First-principles data

MgO [F-43m], In substituting for Mg, 1 in 16; GGA-PBE; lattice constant a 4.651 Å; mean distance from the doped site to its 4 nearest neighbours 2.169 Å; change in volume per atom 2.872 %
Mg2SiGeN4 [Pc]; GGA-PBEsol; electron effective mass 0.29 m_e
PtZrSn2S4Se4, neutral antisite Sn on the Se sublattice (next to 2 Sn and 1 Zr) in a sheet, 36-atom cell; HSE (remark: doubtful: the step to a band edge, which was taken from another method's bands, may not hold here); ionization potential 5.01 eV
ordered Hf0.8Zr0.2S2 [C2/m]; SevenNet-0+D3(BJ) (machine-learned potential); bulk modulus 45 GPa
α-cristobalite silica; SCAN; calculated widest gap near the Fermi level 5.989 eV; calculated gap between filled and empty levels 5.989 eV [lab value: SiO2 (phase not stated): band gap = 9.0 eV (indirect)]
1T-PtSe2 [P-3m1]; LDA+SOC; density of states within about 0.2 eV of the Fermi level 0.253 states/eV per atom; mean Fermi velocity 4.732 10⁵ m/s
TiGa [R-3m]; GGA-PBEsol; density of states within about 0.4 eV of the Fermi level 1.164 states/eV per atom
AlMo4Mg [C2/m]; GGA-PBEsol; lattice constant a 9.655 Å; lattice constant b 3.234 Å; lattice constant c 6.483 Å
(10-10) NiRu surface [R-3m], 4.5 Å film; GGA-PBE (remark: doubtful: it includes the strain energy of another functional's geometry); surface energy 2.50 J/m2
Ga5Al3N8 [P3m1], Hg substituting for Ga (site 2 of 5), 1 in 15; LDA (remark: doubtful); net spin moment of the cell 0.000 μB; largest spin moment on one atom 0.000 μB
Ga4TeSe2S [P3m1], neutral antisite S on the Ga sublattice (site 3 of 4), 32-atom cell, from the pure elements; PBE+D3(BJ) (remark: doubtful); formation energy 2.02 eV
(0001) hafnium carbide surface [P63/mmc], 11.6 Å film; r²SCAN; surface energy 1.74 J/m2 [lab value: HfC (phase not stated): mean surface energy = 1.825 J/m² (1773 K, multiphase equilibrium)]